Simulation summary

With HSE06+D3(BJ), we obtain for MgSn5O6 (space group Cm) (+2.4% uniaxial strain along [010]) a computed direct band gap of 2.446 eV. Calculations on Cs4GaPCl12 (space group R-3m) with HSE03 yield a computed direct band gap of 1.736 eV. With DFT (LDA), we obtain for a 2D sheet of Mo1 Te2 (+0.5% biaxial strain in its plane) a computed direct band gap of 1.191 eV. With DFT-HSE06, we obtain for O10 Ta3 V1 (space group Pm) (at 6 GPa) a computed direct band gap of 2.857 eV. With GW (G₀W₀@PBE), we obtain for cubic SbRb3 (space group Fm-3m) a computed direct band gap of 1.260 eV. When it is measured, the band gap is 1.0 eV (β). With DFT-PBEsol, we obtain for Br6 Na3 Y1 (space group Fm-3m) a computed direct band gap of 3.086 eV. Calculations on Al2 Mg1 S2 Se2 (space group R-3m) (-2.4% biaxial strain in the (0001) plane, other dimensions held) with DFT-HSE06 yield a computed direct band gap of 3.685 eV. Calculations on Al1 As1 In2 P2 (space group Imm2) with HSE06@PBE yield a computed direct band gap of 1.938 eV. Calculations on KNaPt4Se3S3 (space group Cm) (-1.6% biaxial strain in the (001) plane) with HSE06@PBE yield a computed direct band gap of 1.845 eV. With HSE06@PBE, we obtain for Be2 Cd1 O4 Zn1 (space group Pm) a computed direct band gap of 3.067 eV. Calculations on β-PtI2 (space group P21/c) with PBE0@PBE yield a computed direct band gap of 2.431 eV. With GW (G₀W₀@PBE), we obtain for Al2 As1 Ga1 P2 (space group P3m1) (-1.5% biaxial strain in the (10-10) plane) a computed direct band gap of 2.145 eV.